Calculated properties

Calculations on an arsenic-for-indium substitution in bixbyite indium oxide (charge +2, on the In site with 6 O at 2.18 Å, atom: In with 6 O at 2.10 to 2.35 Å, 3.3 Å from the defect) with HSE06 ΔSCF on r2SCAN geometries (remark: such values missed their lab check, which had only other elements) yield an In 3d core-level shift relative to the same site in the perfect crystal of 0.87 eV and an In 3d core-level shift with respect to the site-averaged pristine bulk value of 0.89 eV. With HSE06 ΔSCF on r2SCAN geometries, we obtain for an In atom (with a share of the trapped electrons; neighbours O at 2.07, 2.11 and 2.13 Å; nearest metal In at 3.17 Å; 3.86 Å from the defect) at an O vacancy holding one H (charge -1; as H on metal; the missing O was bonded to 3 In; nearest metals In at 2.1 Å, In at 2.1 Å, In at 3.1 Å, In at 3.6 Å and Ga at 3.7 Å) in a-InGaZnO (In:Ga:Zn = 10:1:1) (remark: not checked against measurements; a learned potential made the glass; it may ionize in a larger cell; metals trap two of the electrons, and in HSE06 such forms are almost never as stable as charge +1; includes a lasting rearrangement of the glass; without the cell's charged background, about 0.2 eV higher per unit of positive charge) an In 3d XPS binding energy shift vs. the mean over In atoms in the defect-free film of -1.24 eV. Calculations on the metal atom (of those within 4 Å) whose 1s level changes most at an O vacancy (charge +2) in amorphous In-Ga-Zn oxide (In:Ga:Zn = 3:1:2) with LAK ΔSCF on r2SCAN geometries (remark: not checked against measurements; a learned potential made the glass; without the cell's charged background, about 0.2 eV higher per unit of positive charge; some sites include a lasting rearrangement of the glass) yield a site-averaged In 3d CLS (12 In sites, site BE minus mean In BE in the defect-free film) of 0.50 eV, a ΔE_B(In 3d) relative to the In average in the defect-free film (minimum of 12 In sites) of -0.04 eV, a highest In 3d core-level shift among 12 In sites, relative to the mean In 3d binding energy of the defect-free film of 0.86 eV, an In 3d core-level shift (CLS) averaged over the 4 sites with 4 O as bonded neighbours and referenced to the mean In binding energy in the defect-free film of 0.67 eV, an In 3d core-level shift (CLS) averaged over the 8 sites with 5 O as bonded neighbours and referenced to the mean In binding energy in the defect-free film of 0.41 eV and a site-averaged Zn 2p CLS (9 Zn sites, site BE minus mean Zn BE in the defect-free film) of 0.61 eV. With HSE06 ΔSCF, we obtain for an In atom (bonded to 5 O at 2.06 to 2.33 Å; 2.2 Å from the defect's centre; 1.1 Å into the amorphous In3GaZn2O8 from the interface) at an O vacancy with added 2 H (charge +4; 0.3 Å into the amorphous In3GaZn2O8 from the interface) in a stack of Al2O3 on In3GaZn2O8 (both amorphous) (remark: atoms' shifts narrowly missed their lab check; one small model of the interface; includes a wider rearrangement of the stack; the passivant doesn't stay bonded at the defect; a lower structure may be missing) an In 3d BE shift (reference: mean peak position inside the amorphous In3GaZn2O8, defect absent) of 0.76 eV. With HSE06 ΔSCF on r2SCAN geometries, we obtain for a metal with a share of the trapped electrons at an O vacancy holding one H (charge -1; with two electrons trapped on metals) in amorphous In-Zn oxide (In:Zn = 1:2) (remark: not checked against measurements; a learned potential made the glass; without the cell's charged background, about 0.2 eV higher per unit of positive charge; most sites may ionize in a larger cell; most sites are probably less stable than at charge +1) a site-averaged In 3d CLS (7 In sites, site BE minus mean In BE in the defect-free film) of -0.47 eV, a ΔE_B(In 3d) relative to the In average in the defect-free film (minimum of 7 In sites) of -0.81 eV and a highest In 3d core-level shift among 7 In sites, relative to the mean In 3d binding energy of the defect-free film of -0.08 eV. Calculations on an In atom (neighbours O at 2.04, 2.11, 2.21 and 2.36 Å; H at 1.82 Å; nearest metal Zn at 3.10 Å; 1.82 Å from the defect) at interstitial H (charge -1; as H on metal; nearest metals In at 1.8 Å, In at 2.1 Å, In at 2.7 Å, Zn at 3.1 Å and Zn at 3.4 Å) in amorphous In-Zn oxide (In:Zn = 2:1) with LAK ΔSCF on r2SCAN geometries (remark: not checked against measurements; a learned potential made the glass; usually not the lowest form at this charge; without the cell's charged background, about 0.2 eV higher per unit of positive charge) yield an In 3d XPS binding energy shift vs. the mean over In atoms in the defect-free film of 0.21 eV. With LAK ΔSCF on r2SCAN geometries, we obtain for an In atom (neighbours O at 2.04, 2.14, 2.15, 2.18 and 2.19 Å; nearest metal Zn at 3.13 Å) in a-InGaZnO (In:Ga:Zn = 1:1:4) (defect-free, quenched sample 3) (remark: not checked against measurements; a learned potential made the glass) an In 3d XPS binding energy shift vs. the mean over In atoms in the defect-free film of -0.24 eV. With HSE06 ΔSCF on r2SCAN geometries, we obtain for an In atom (neighbours O at 2.13, 2.16, 2.26, 2.41 and 2.44 Å; H at 1.89 Å; nearest metal In at 3.25 Å; 1.89 Å from the defect) at interstitial H (charge -1; as H on metal; nearest metals In at 1.9 Å, In at 2.0 Å, Zn at 2.5 Å, Ga at 2.7 Å and Zn at 3.1 Å) in amorphous In-Ga-Zn oxide (In:Ga:Zn = 2:2:1) (remark: not checked against measurements; a learned potential made the glass; usually not the lowest form at this charge; includes a lasting rearrangement of the glass; without the cell's charged background, about 0.2 eV higher per unit of positive charge) an In 3d XPS binding energy shift vs. the mean over In atoms in the defect-free film of 0.44 eV. With r2SCAN ΔSCF, we obtain for an In atom (with a share of the trapped electrons; neighbours O at 2.19, 2.25, 2.27, 2.31 and 2.34 Å; nearest metal In at 2.97 Å; 4.12 Å from the defect) at interstitial H (charge -1; as a hydroxyl; nearest metals In at 2.4 Å, In at 2.6 Å, In at 2.7 Å, In at 2.8 Å and Ga at 3.1 Å) in amorphous ternary oxide containing indium and gallium in a mole ratio of 2 to 1 (remark: not checked against measurements; a learned potential made the glass; metals trap two of the electrons, and in HSE06 such forms are almost never as stable as charge +1; without the cell's charged background, about 0.2 eV higher per unit of positive charge) an In 3d XPS binding energy shift vs. the mean over In atoms in the defect-free film of -0.20 eV. Calculations on an In atom (with a share of the trapped electrons; neighbours O at 2.12, 2.25, 2.27 and 2.64 Å; nearest metal In at 3.19 Å; 2.48 Å from the defect) at interstitial H (charge -1; as a hydroxyl; nearest metals In at 2.5 Å, Zn at 2.6 Å, In at 2.7 Å, In at 2.7 Å and In at 3.0 Å) in a-InGaZnO (In:Ga:Zn = 4:1:1) with r2SCAN ΔSCF (remark: not checked against measurements; a learned potential made the glass; it may ionize in a larger cell; metals trap two of the electrons, and in HSE06 such forms are almost never as stable as charge +1; without the cell's charged background, about 0.2 eV higher per unit of positive charge) yield an In 3d XPS binding energy shift vs. the mean over In atoms in the defect-free film of -0.73 eV. Calculations on an In atom (neighbours O at 2.11, 2.12, 2.16, 2.18, 2.30 and 2.41 Å; nearest metal Ga at 3.00 Å; 2.46 Å from the defect) at interstitial H (charge +1; as a hydroxyl; nearest metals Zn at 2.3 Å, Zn at 2.5 Å, In at 2.5 Å, In at 2.6 Å and In at 2.8 Å) in InGaZnO4 (amorphous) with HSE06 ΔSCF on r2SCAN geometries (remark: not checked against measurements; a learned potential made the glass; without the cell's charged background, about 0.2 eV higher per unit of positive charge) yield an In 3d XPS binding energy shift vs. the mean over In atoms in the defect-free film of -0.24 eV. With LAK ΔSCF on r2SCAN geometries, we obtain for an In atom (with a share of the trapped electrons; neighbours O at 2.19, 2.20, 2.23 and 2.28 Å; nearest metal Zn at 2.91 Å; 1.93 Å from the defect) at an O vacancy (charge 0; the missing O was bonded to 3 In; nearest metals In at 1.8 Å, In at 1.9 Å, In at 2.3 Å, Zn at 3.1 Å and Zn at 3.2 Å) in amorphous In-Zn oxide (In:Zn = 1:5) (remark: not checked against measurements; a learned potential made the glass) an In 3d XPS binding energy shift vs. the mean over In atoms in the defect-free film of 0.05 eV.